Simulation summary

Q: What does r2SCAN meta-GGA give for interstitial H (charge 0; as H on metal; nearest metals Zn at 1.7 Å, Zn at 1.7 Å, Ga at 2.8 Å, In at 3.1 Å and In at 3.2 Å) in amorphous InGaZnO₄ generated with a cooling rate of 3 K/ps (remark: not checked against measurements; a learned potential made the glass; the structure isn't a minimum in HSE06; this form is never the stable one in HSE06)?
A: The standard deviation of the whole ESR pattern from In, Ga and H hyperfine splittings is 14.7 mT, the standard deviation of the whole ESR pattern from In, Ga and H hyperfine splittings (without the nucleus that adds most) is 8.2 mT and the participation ratio of the spin (as a share of a cell of about 170 atoms) is 0.045.